Within HSE06 ΔSCF on r2SCAN geometries, Ir_Si in diamond cubic Si (No. 227) (charge -1, atom: Si with 3 Si at 2.33 Å and 1 Ir at 2.34 Å, 2.3 Å from the defect) (remark: such values missed their lab check; one k-point can split like atoms by about 0.3 eV; the frozen core may make Si's shifts 10 to 20% too large) is found to have an E_B(Si 2p) − E_B(Si 2p, perfect crystal) of -1.05 eV.